Formula, Space group, Method, Result
TiIr2Pt, "P4/mmm, #123", r2SCAN, mean Bader charge (Ti) 1.66 e; mean Bader charge (Ir) -0.51 e; mean Bader charge (Pt) -0.64 e
LiGe, "I41/a, #88", r2SCAN, mean Bader charge (Li) 0.87 e; mean Bader charge (Ge) -0.87 e